DFT results

## gas-phase reaction WCl5 + HF → WFCl4 + HCl
ωB97M-V//PBE0-D3(BJ) results
remark: not checked against measurements; spin-orbit coupling is treated only roughly; the barrier from the reactants' complex may be much higher
one-step activation enthalpy at 298 K relative to the separated reactants: 9.9 kJ mol⁻¹
Gibbs free energy of activation at 298 K and 1 bar (one step, relative to separated reactants): 52 kJ mol⁻¹
Gibbs free energy of activation at 500 K and 1 bar (one step, relative to separated reactants): 80 kJ mol⁻¹
Gibbs free energy of activation at 700 K and 1 bar (one step, relative to separated reactants): 108 kJ mol⁻¹

## wurtzite cadmium sulphide, C replacing S
r²SCAN+rVV10 results
remark: the spin is unsure
number of unpaired electrons (q = +3): 1
number of unpaired electrons (q = 0): 2
number of unpaired electrons (q = -1): 1
number of unpaired electrons (q = -2): 0.0
local magnetic moment on the C atom in charge state +3, within its PAW sphere: 0.22 Bohr magnetons
local magnetic moment on the C atom in charge state 0, within its PAW sphere: 0.67 Bohr magnetons

## clean ruthenium (0001) surface, reaction MoO2Cl2 → MoOCl* + O* + Cl* (in which further bonds part too), 1.01 nm² of surface per supercell
RPBE//r²SCAN+rVV10 results
remark: not checked against measurements; other bonds change too
adsorbed-product state energy with respect to the isolated reactants: -1.28 eV

## gallium arsenide, H in an interstitial position neighboring Si replacing As, charge 0, nearly C3v symmetry, local vibrational mode: the 2nd highest of 6, an asymmetric Ga-Si-Ga stretch
r2SCAN meta-GGA results
H→D isotope shift of the defect's harmonic vibrational frequency: -1.8 1/cm
harmonic frequency ratio r = ω(H)/ω(D) for deuterium substitution of the defect's hydrogen: 1.004
harmonic vibrational frequency shift on substituting ³⁰Si for the defect's ²⁸Si: -10.7 1/cm

## NH3* + Cl* → NH2* + HCl* over Mo(110) at an Cl precoverage of 5.3 per nm², slab area 1.12 × 10⁻¹⁴ cm² per cell
optB88-vdW//rev-vdW-DF2 results
remark: not checked against measurements; the layer rearranges into a higher form than its reference, and a lower one may exist; an adsorbed state may be short-lived
ΔEr (each adsorbed species calculated separately): 1.34 eV

## diamond cubic Si [Fd-3m], interstitial Ca, in its lowest form at each charge
HSE06 hybrid DFT results
remark: the spin is unsure
relaxation volume ΔV_rel of the 0 charge state: 18.3 Å3
dE_f/dε for biaxial strain in the (001) plane, tension positive, q = 0: -141 meV/%
strain sensitivity of the defect formation energy under [110] uniaxial tensile stress, signed minimum over orientations (q = 0): -69 meV/%
maximum ∂E_form/∂ε over orientations, uniaxial tension along [110] with lateral relaxation, charge state 0: -62 meV/%

## gas-phase dissociative ionization e⁻ + Hf(NMe2)3 → Hf(NMe2)2⁺ + NMe2 + 2 e⁻
r²SCAN-D4//ωB97X-D3(BJ) results
remark: not checked against measurements
thermodynamic energy threshold E_thr at 0 K: 9.36 eV

## low-density a-InGaZnO4 model with ρ = 4.75 g·cm⁻³, In atom (with a share of the trapped electrons; neighbours O at 2.10, 2.14, 2.33 and 2.48 Å; nearest metal Zn at 2.66 Å; 2.98 Å from the defect) at interstitial H (charge -1; as a hydroxyl; nearest metals Zn at 2.5 Å, In at 2.6 Å, Zn at 2.6 Å, In at 3.0 Å and Zn at 3.0 Å)
HSE06 ΔSCF on r²SCAN geometries results
remark: not checked against measurements; a learned potential made the glass; it may ionize in a larger cell; metals trap two of the electrons, and in HSE06 such forms are almost never as stable as charge +1; without the cell's charged background, about 0.2 eV higher per unit of positive charge
core-electron binding energy shift ΔCEBE of In 3d from the In mean in the defect-free film: -1.05 eV

## amorphous In-Zn oxide (In:Zn = 2:1), O atom (bonded to 3 In and 1 Zn; to 2 In and 1 Zn without the defect; 2.97 Å from the defect) at an O vacancy holding one H (charge -1; as H on metal; the missing O was bonded to 3 In; nearest metals In at 1.5 Å, In at 2.1 Å, In at 2.4 Å, Zn at 2.4 Å and In at 3.6 Å)
LAK on r²SCAN geometries results
remark: such values missed their lab check; a learned potential made the glass; it may ionize in a larger cell; metals trap two of the electrons, and in HSE06 such forms are almost never as stable as charge +1; includes a lasting rearrangement of the glass
oxygen-17 quadrupolar coupling C_Q: -1.50 MHz

## amorphous SiO2 with 4.1 OH per nm², carrying the product of O-H* + Mo(NtBu)2(NMe2)2 → O-Mo(NtBu)2(NMe2)* + HNMe2, reaction Mo(NtBu)2(NMe2)* + H2 → MoH(NtBu)2* + HNMe2, 1.45 nm² cell, gas at 10 Pa
transition-state theory on HSE06-D3(BJ)//r²SCAN+rVV10 results
remark: not checked against measurements; one patch of a glass that a learned potential made; the slab has a lower form
log10 of the net turnover frequency in s⁻¹ at 150 °C, neglecting competing reactions: -11.7
log10 of the net turnover frequency in s⁻¹ at 250 °C, neglecting competing reactions: -8.9
log10 of the net turnover frequency in s⁻¹ at 350 °C, neglecting competing reactions: -7.0
log10 of the net turnover frequency in s⁻¹ at 450 °C, neglecting competing reactions: -5.7

## V_O+2H complex in a-InGaO (In:Ga = 2:1), averaged across sites
HSE06 (relaxed in HSE06) + transition-state theory with r²SCAN prefactors results
remark: a learned potential made the glass; not checked against measurements; in r2SCAN it would probably ionise first at most sites
order of magnitude (log10) of the per-second rate of the lowest-barrier H hop among the metals at 100 °C, charge state 0: 0.8
order of magnitude (log10) of the per-second rate of the lowest-barrier H hop among the metals at 250 °C, charge state 0: 4.4
order of magnitude (log10) of the per-second rate of the lowest-barrier H hop among the metals at 400 °C, charge state 0: 6.3

## Ni substituting for one Nb atom at a depth of 1.2 Å in Si-terminated NbSi2(10-12)
BEEF-vdW on rescaled rev-vdW-DF2 geometries results
remark: the same calculation in rev-vdW-DF2 missed its lab check on pure metals
energy of substituting an atom from ferromagnetic solid nickel for niobium, with the removed atom going to solid niobium: 0.89 eV
E_segr from a like site at 4.1 Å depth to this site (negative if exothermic): -1.46 eV

## CHNH_ads → HCN_ads + H_ads on silicon-terminated tetragonal WSi2(112)
rev-vdW-DF2 results
remark: not checked against measurements; the surface itself rearranges
ΔEr (each adsorbed species calculated separately): -0.31 eV

## CuAu-type In0.5Ga0.5As, C replacing As, ordered alloy, ground-state structure in each charge state
DD-r²SCAN results
remark: not checked against measurements
relaxation volume (charge state -1, electron reservoir at the VBM): -29.2 Å3
defect relaxation volume in charge state -1 at EF = E_CBM: -45.1 Å3
dΔE_f/dε for (001) in-plane biaxial strain (positive in tension), q = -1, εF = 0 at the VBM: 157 meV/%
min ∂E_form/∂ε for uniaxial stress along tetragonal [100], tension positive, minimum taken over orientations, charge state q = -1, εF = VBM: 66 meV/%
strain coefficient of the formation energy (tension positive) for uniaxial loading along [100] of the tetragonal cell with free lateral relaxation, most positive over orientations, charge -1, Fermi level at EV: 89 meV/%

## gaseous Cu(acac)(NH3), name: (acetylacetonato)(ammine)copper
ωB97X-D3(BJ) results
E_ZPE: 4.115 eV

## IrAl [Pm-3m], suspended 0.8 nm diameter [110]-oriented nanowire, 16-atom Al8Ir8 repeat unit, axial transport at 300 K
PBEsol + non-self-consistent spin-orbit coupling on rescaled r²SCAN geometries results
remark: not checked against measurements
Sharvin conductance: 3.70 G₀
ballistic conductance per unit cross-sectional area: 0.566 ×10¹⁵ S/m²
ballistic G/A as a fraction of the bulk value: 1.85
electrical conductivity normalized to the bulk value for the same constant relaxation time: 1.09

## O incorporated at one Si lattice site in the surface plane of CoSi(100) with mixed Co–Si termination, O moves off-site on relaxation
rev-vdW-DF2 results
remark: this method missed its lab check on pure metals; the clean slab may be magnetic
substitution energy ΔE_sub (O reservoir: H2O gas minus H2, Si reservoir: solid Si): 2.10 eV

## amorphous HfO2 with 6.7×10¹⁴ OH/cm², (cyclopentadienyl)tris(dimethylamido)hafnium adsorbed on a full inhibitor layer of butyl(dimethylamino)dimethylsilane (bound by SiMe2(nBu)(NMe2) + H* → SiC6H15* + C2H7N; 2.5 per nm²), 1.19 nm² of surface per supercell
r²SCAN+rVV10 results
remark: not checked against measurements; one patch of a glass that a learned potential made
E_ads of the molecule (negative = bound): -0.75 eV

## reactant complex of the gas-phase ligand exchange Ir(EtCp)(chd) + Al(CH3)3 → Ir(CH3)(chd) + Al(EtCp)(CH3)2, singlet; chd: 1,3-cyclohexadiene
PW6B95-D3(BJ)//ωB97X-D3(BJ) results
remark: not checked against measurements
relative enthalpy ΔH at 298 K (isolated reactants taken as zero): -34.2 kJ mol⁻¹

## gas-phase dissociative ionization e⁻ + GeCl3(OiPr) → GeCl2(OiPr)⁺ + Cl + 2 e⁻
ωB97M-V//ωB97X-D3(BJ) results
remark: not checked against measurements
thermodynamic energy threshold E_thr at 0 K: 11.70 eV

## gas-phase dissociative ionization e⁻ + Mo(O)MeCl → Mo(O)Me⁺ + Cl + 2 e⁻
ωB97M-V//ωB97X-D3(BJ) results
remark: not checked against measurements
thermodynamic energy threshold E_thr at 0 K: 12.18 eV

## gas-phase ion-pair formation e⁻ + PMe2(OSiMe3) → PMe(OSiMe3)⁺ + CH3⁻ + e⁻
r²SCAN-D4//ωB97X-D3(BJ) results
remark: not checked against measurements
thermodynamic energy threshold E_thr at 0 K: 9.83 eV

## breaking of the Si-Sn bond in a cluster model of SiGeSn, Si(OH)3-SnH3, on reaction with HF2⁻ in the aqueous phase, associative attack at 1 molar etchant, with 3 more water molecules included explicitly
ωB97M-V/SMD//B3LYP-D4 results
remark: this method missed its lab check
ΔE‡_elec(gas) contribution to ΔG‡ (25 °C): -110.8 kJ mol⁻¹
implicit-solvent correction to the activation free energy at 25 °C: 79.2 kJ mol⁻¹
ZPE part of the Gibbs barrier (25 °C): 14.0 kJ mol⁻¹
thermal correction to ΔH‡ at 25 °C (ZPE not included): -2.1 kJ mol⁻¹
entropy term (-TΔS) of the free energy barrier at 25 °C: 58.4 kJ mol⁻¹

## (110) surface of ZnF2, reaction Zn* + 2 F* + 2 Hacac(g) → Zn vacancy + Zn(acac)2(g) + 2 HF(g) at a top Zn atom (originally bonded to 5 F), periodic surface cell, 1.65 nm² in area
HSE06-D3(BJ)//r²SCAN+rVV10 results
remark: r2SCAN+rVV10 missed its lab check on which materials etch
energy change of the overall reaction per etched atom: 2.49 eV

## third transition state in the aqueous cleavage of the Si-Si bond of SiH2(OH)-SiF3 (a cluster model of silicon) by water, 3 further explicit waters, in pure water, associative path; at this point: Si-Si breaks
ωB97M-V/SMD//B3LYP-D4 results
Wiberg bond index of the Si–Si bond to the leaving group: 0.48
IAO charge on the central Si atom: 1.16 e
IAO charge q(Si) of the leaving atom: 1.22 e

## A-type lanthana, K in an interstitial position
r²SCAN with HSE06 band edges results
remark: a lower state may be missing
highest stable charge state: 1 e
lower end of the stable charge-state range: 0.00 e

## amorphous In-Ga-Zn-O (In:Ga:Zn = 5:1:6), metal with a share of the trapped electrons at an O vacancy (charge 0)
HSE06 ΔSCF on r²SCAN geometries results
remark: not checked against measurements; a learned potential made the glass; some sites may ionize in a larger cell; some sites include a lasting rearrangement of the glass
In 3d chemical shift with respect to the average In 3d binding energy in the defect-free film, highest of 15 sites where that atom is indium: 0.17 eV
1σ scatter in ΔEB(In 3d) over 15 sites where the atom is In: 0.31 eV
average In 3d binding energy shift of the 8 In atoms coordinated by 3 O, with respect to the In average in the defect-free film: -0.30 eV
average In 3d binding energy shift of the 6 In atoms coordinated by 4 O, with respect to the In average in the defect-free film: -0.40 eV

## m-Hf0.75Zr0.25O2 (P21/c), no applied stress, one SQS realization with cell contents Hf24Zr8O64
r²SCAN+rVV10 results
min(apc, bpc, cpc): 5.099 angstrom
middle pseudocubic lattice parameter: 5.196 angstrom
pseudocubic long-axis length: 5.268 angstrom

## SiH3OC(CF3)(CHC(CF3)(O)) on Ir(111)
optB88-vdW//rev-vdW-DF2 results
remark: the same calculation in rev-vdW-DF2 missed its lab check; some starts fell apart, so it may be short-lived
adsorption energy E_ads (negative = bound): -0.32 eV
formation energy referenced to gas-phase H2O, CH4, SiH4, HF and H2: 8.90 eV

## gas-phase dissociative electron attachment e⁻ + Ta(NtBu)H3 → Ta(NtBu)H2⁻ + H
ωB97M-V//ωB97X-D3(BJ) results
remark: not checked against measurements; a ground state's spin is unsure
thermodynamic energy threshold E_thr at 0 K: 2.53 eV

## diffusion of the interstitial N along the (211) twin boundary in θ-CuAl2
r2SCAN meta-GGA results
remark: not checked against measurements
segregation energy of the defect from the CuAl2 lattice interior (negative = trapped at the boundary): -0.22 eV

## the gas-phase reaction TaF4(NEt2) → TaF4(NHEt) + C2H4
CCSD(T)//PBE0-D3(BJ) results
remark: not checked against measurements
Δ‡H at 298 K (one step): 289.6 kJ mol⁻¹